(001)-oriented Ir2Ba3O7 surface (space group I4/mmm, tetragonal) by DFT (r2SCAN) => E_vac − EF 1.9 eV
Er2Pt9Ga3 (space group C2/c), (110) surface by DFT (r2SCAN) => surface energy per unit area 1.6 J m-2